Computed values

Cl$_{Te}$ in ordered YTe$_{0.5}$Se$_{0.5}$ [P4mm, #99] (1 in 8) was studied in SevenNet-0 (machine-learned potential), where its substitution energy equals 0.03 eV.